{"formula": "initially bare amorphous-phase InGaZnO₄ after a surface uptake of 12.0 × 10¹⁴ H atoms/cm²", "case": "reaction H(g) → H(surface), 1.16 nm² slab cell", "xc": "HSE06//r2SCAN+rVV10", "remark": "not checked against measurements; a rebuilt layer, which a real surface needn't reach; one patch of a glass that a learned potential made", "average reaction energy from zero to this coverage [eV]": -2.66}